Q: What does RPBE on rescaled r2SCAN geometries give for $\mathrm{N_{i}}$ migration in titanium disilicide [Cmcm, no. 63] (remark: not checked against measurements; an unconverged hop may be higher)?
A: The E$_{m}$ in the (010) plane (w/o ZPE) is 1.02 eV and the activation energy for migration in the (010) plane including r2SCAN zero-point energy is 0.99 eV.